Simulation summary

SrPd$_{4}$In in F-43m, no. 216, neutral Sr on the In site (Sr$_{\mathrm{In}}$), 24-atom host supercell, chemical potentials taken from the elemental phases; SevenNet-l3i5 (machine-learned potential); E$_{f}$: -1.02 eV
Cu$_{2}$PdSiTe$_{4}$ in I-42m, no. 121, neutral Si vacancy defect (Vac$_{\mathrm{Si}}$), 32-atom host supercell, chemical potentials taken from the elemental phases; vdW-DF-cx (remark: doubtful: it includes the strain energy of another functional's geometry); E$_{f}$: 1.16 eV
PtNi$_{5}$Al$_{6}$ in Cmmm, no. 65, neutral Ni vacancy defect (Vac$_{\mathrm{Ni}}$) (site 3 of 3), 36-atom host supercell, chemical potentials taken from the elemental phases; HSE06 (remark: doubtful: it includes the strain energy of another functional's geometry); E$_{f}$: 0.96 eV
Pd$_{6}$AuAg in P4/mmm, no. 123, neutral Ag on the Au site (Ag$_{\mathrm{Au}}$), 32-atom host supercell, chemical potentials taken from the elemental phases; PET-MAD-S 1.6 (machine-learned potential); E$_{f}$: 0.08 eV
CsPbI3 in Cmcm, neutral Pb vacancy, 30-atom cell, from the pure elements; r2SCAN+rVV10 (remark: doubtful: it includes the strain energy of another functional's geometry); E$_{f}$: 3.90 eV
CoSb$_{2}$O$_{6}$ in P-31m, no. 162, neutral Sb vacancy defect (Vac$_{\mathrm{Sb}}$), 27-atom host supercell, chemical potentials taken from the elemental phases; revTPSS (remark: not the ground state; doubtful: it includes the strain energy of another functional's geometry); E$_{f}$: 7.49 eV
Co$_{7}$Pd in P-6m2, no. 187, neutral Co vacancy defect (Vac$_{\mathrm{Co}}$) (site 1 of 3), supercell of 24 atoms, under cobalt-rich conditions; PET-OMat-S (machine-learned potential); E$_{f}$: 1.86 eV
TiNbGe in P-62m, neutral Ge vacancy (9-fold site), 27-atom cell, from the pure elements; SOGGA (remark: doubtful: it includes the strain energy of another functional's geometry); E$_{f}$: 3.64 eV
ZrTeSe4 in C2/m, neutral Zr vacancy, 36-atom cell, from the pure elements; r2SCAN+rVV10 (remark: doubtful: it includes the strain energy of another functional's geometry); E$_{f}$: 6.82 eV
Co$_{3}$Pt in I4/mmm, no. 139, neutral Pt vacancy defect (Vac$_{\mathrm{Pt}}$), supercell of 32 atoms, under cobalt-rich conditions; r2SCAN+rVV10 (remark: doubtful: it includes the strain energy of another functional's geometry); E$_{f}$: 2.05 eV
SrMg$_{6}$Ga$_{2}$ in P4/mmm, no. 123, neutral Mg vacancy defect (Vac$_{\mathrm{Mg}}$) (site 3 of 3), 36-atom host supercell, chemical potentials taken from the elemental phases; r2SCAN; E$_{f}$: 1.34 eV
V$_{2}$Mn$_{3}$Ru$_{3}$ in R3m, no. 160, neutral Ru vacancy defect (Va$_{\mathrm{Ru}}$) (site 2 of 3), 32-atom host supercell, chemical potentials taken from the elemental phases; r2SCAN+rVV10 (remark: doubtful); E$_{f}$: 2.07 eV
SrAc$_{2}$S$_{2}$H$_{4}$ in I4/mmm, no. 139, neutral S self-interstitial (S$_{\mathrm{i}}$), 45-atom host supercell, chemical potentials taken from the elemental phases; HSE06 (remark: doubtful: it includes the strain energy of another functional's geometry); E$_{f}$: -1.32 eV
TaWSSe3 in P-6m2, neutral Se vacancy (site 2 of 3), 36-atom cell, from the pure elements; rVV10; E$_{f}$: 2.26 eV
Ti$_{6}$InBi in Pm-3, no. 200, neutral Ti on the In site (Ti$_{\mathrm{In}}$), 32-atom host supercell, chemical potentials taken from the elemental phases; PET-OMat-S (machine-learned potential); E$_{f}$: 0.42 eV
HfZr$_{3}$O$_{8}$ in C222, no. 21, neutral Zr vacancy defect (Vac$_{\mathrm{Zr}}$) (site 1 of 2), 36-atom host supercell, chemical potentials taken from the elemental phases; PBEsol; E$_{f}$: 17.86 eV